ZrBaAs2O8 in P-3, #147 | r2SCAN (remark: doubtful) | hole mass (harmonic mean over directions) 2.203 m_e
Cd3HgSTe3 in Pm | r2SCAN-L | volume 33.0 Å³/atom
ordered ZnSe0.25Te0.75 in Cmmm, #65 | PBEsol (remark: without LO-TO splitting) | highest zone-center phonon frequency 160 cm-1
Zr3ScC in Pm-3m, #221 | PET-OMAD-S (machine-learned potential) | longitudinal speed of sound in a polycrystal 5.757 km/s | transverse speed of sound in a polycrystal 3.171 km/s | elastic Debye temperature 393.0 K
NiPS in P3m1, #156 | LDA | density of states within about 0.2 eV of the Fermi level 0.444 states/eV per atom | mean Fermi velocity 6.240 10⁵ m/s
Sc6NiPd2Zn3 in Cmmm | MACE-MPA-0 (machine-learned potential) | transverse speed of sound in a polycrystal 2.646 km/s | elastic Debye temperature 334.7 K
ZrAuAg2 in I4/mmm | PBEsol | lowest optical phonon at the zone centre (negative if imaginary) 105.3 cm⁻¹
chalcopyrite GaCuSe2, -0.5% biaxial strain in the (100) plane | PBEsol | energy relative to the unstrained cell 0.289 meV/atom | mean in-plane stress, positive in tension -0.432 GPa
In2BiSbTe6 in Cm, #8, +6.75% shear strain between [100] and [010] | LDA (remark: doubtful: the k-mesh, or the interpolation on it, may be too coarse) | density of states within about 0.2 eV of the Fermi level 0.122 states/eV per atom
ErBa2PO6 in Fm-3m, #225 | r2SCAN | net magnetic moment 0.30 μB/atom
CrBa2SbO6 in Fm-3m, #225 | TASK | largest spin moment on one atom 2.853 μB
Pb3Sn2Se2Te3 in R3m, #160, -1.6% uniaxial strain along [1-100] | PBEsol0 | calculated band gap 0.72 eV